According to transition-state theory with Eckart tunneling on ωB97M-V//ωB97X-D3(BJ), gas-phase abstraction from SiH2Cl2 by GeH3 to form SiH2Cl and GeH3Cl has a log10(k∞/cm³ molecule⁻¹ s⁻¹) at 100 °C of -27.8, a log10(k∞/cm³ molecule⁻¹ s⁻¹) at 200 °C of -24.7, a log10(k∞/cm³ molecule⁻¹ s⁻¹) at 300 °C of -22.7 and a log10(k∞/cm³ molecule⁻¹ s⁻¹) at 400 °C of -21.3.
At the transition-state theory with Eckart tunneling on ωB97M-V//ωB97X-D3(BJ) level, the homogeneous gas-phase protolytic reaction between MoOCl3I and HI producing MoOCl2I2 and HCl (remark: this method missed its lab check on rates) shows a log10(k∞/cm³ molecule⁻¹ s⁻¹) at 100 °C of -21.9, a log10(k∞/cm³ molecule⁻¹ s⁻¹) at 200 °C of -20.3, a log10(k∞/cm³ molecule⁻¹ s⁻¹) at 300 °C of -19.1 and a log10(k∞/cm³ molecule⁻¹ s⁻¹) at 400 °C of -18.3.
At the transition-state theory with Eckart tunneling on PW6B95-D3(BJ)//ωB97X-D3(BJ) level, the gas-phase protolysis Sc(MeCp)3 + HI → Sc(MeCp)2I + MeCpH (MeCpH: 1-methylcyclopentadiene) (remark: the same calculation in ωB97M-V missed its lab check on rates) shows a log10(k∞/cm³ molecule⁻¹ s⁻¹) at 100 °C of -14.9, a log10(k∞/cm³ molecule⁻¹ s⁻¹) at 200 °C of -14.7, a log10(k∞/cm³ molecule⁻¹ s⁻¹) at 300 °C of -14.5 and a log10(k∞/cm³ molecule⁻¹ s⁻¹) at 400 °C of -14.4.
At the transition-state theory with Eckart tunneling on r²SCAN-D4//ωB97X-D3(BJ) level, vapor-phase SiF2 insertion into a bond of MoBr4 producing Mo(SiBrF2)Br3 (remark: the same calculation in ωB97M-V missed its lab check on rates; in ωB97M-V at 300 °C it's limited by collisions, so only an upper bound; a lower saddle may exist; overstated, as the saddle lies below the reactants; may be far slower at low pressure) shows a log10(k∞/cm³ molecule⁻¹ s⁻¹) at 100 °C of -9.5, a log10(k∞/cm³ molecule⁻¹ s⁻¹) at 200 °C of -9.5, a log10(k∞/cm³ molecule⁻¹ s⁻¹) at 300 °C of -9.4 and a log10(k∞/cm³ molecule⁻¹ s⁻¹) at 400 °C of -9.4.
At the transition-state theory with Eckart tunneling on PW6B95-D3(BJ)//ωB97X-D3(BJ) level, the homogeneous gas-phase protolytic reaction between SiH2I2 and CH3CH(CH3)OH producing SiH2IOCH(CH3)2 and HI (remark: the same calculation in ωB97M-V missed its lab check on rates) shows a log10(k∞/cm³ molecule⁻¹ s⁻¹) at 100 °C of -18.2, a log10(k∞/cm³ molecule⁻¹ s⁻¹) at 200 °C of -17.7, a log10(k∞/cm³ molecule⁻¹ s⁻¹) at 300 °C of -17.3 and a log10(k∞/cm³ molecule⁻¹ s⁻¹) at 400 °C of -17.0.
According to transition-state theory with Eckart tunneling on ωB97M-V//ωB97X-D3(BJ), the gas-phase reaction of tetracarbonyl(cyclopentadienyl)tantalum with PH3 to form Ta(PH2)(CO)4 and cyclopentadiene (remark: this method missed its lab check on rates) has a log10(k∞/cm³ molecule⁻¹ s⁻¹) at 100 °C of -45.1, a log10(k∞/cm³ molecule⁻¹ s⁻¹) at 200 °C of -38.5, a log10(k∞/cm³ molecule⁻¹ s⁻¹) at 300 °C of -34.1 and a log10(k∞/cm³ molecule⁻¹ s⁻¹) at 400 °C of -30.9.
According to transition-state theory with Eckart tunneling on CCSD(T)//ωB97X-D3(BJ), the gas-phase oxidative addition of PH3 to Pt(CH3)2 to form PtH(CH3)2(PH2) (remark: the same calculation in ωB97M-V missed its lab check on rates; a lower saddle may exist; needs a change of spin, so may be far slower; may be far slower at low pressure; the pair may be trapped as a complex; a path in another spin may be far faster; strong spin-orbit coupling is left out; its basis overbinds saddles with such heavy atoms, so the barrier is probably too low) has a log10 of the high-pressure-limit rate constant (cm³ molecule⁻¹ s⁻¹) for the triplet pathway at 100 °C of -30.1, a log10 of the high-pressure-limit rate constant (cm³ molecule⁻¹ s⁻¹) for the triplet pathway at 200 °C of -26.3, a log10 of the high-pressure-limit rate constant (cm³ molecule⁻¹ s⁻¹) for the triplet pathway at 300 °C of -23.7 and a log10 of the high-pressure-limit rate constant (cm³ molecule⁻¹ s⁻¹) for the triplet pathway at 400 °C of -21.9.
According to transition-state theory with Eckart tunneling on PW6B95-D3(BJ)//ωB97X-D3(BJ), the homogeneous gas-phase protolytic reaction between SnClI3 and HI producing SnI4 and HCl (remark: the same calculation in ωB97M-V missed its lab check on rates) has a log10(k∞/cm³ molecule⁻¹ s⁻¹) at 100 °C of -23.8, a log10(k∞/cm³ molecule⁻¹ s⁻¹) at 200 °C of -21.6, a log10(k∞/cm³ molecule⁻¹ s⁻¹) at 300 °C of -20.2 and a log10(k∞/cm³ molecule⁻¹ s⁻¹) at 400 °C of -19.1.